the ordered Hg₀.₅Zn₀.₅S(010) surface (Pmc2₁) (13.8 Å thick film) was studied in GW (G0W0 from PBE), where its calculated band gap equals 2.1 eV.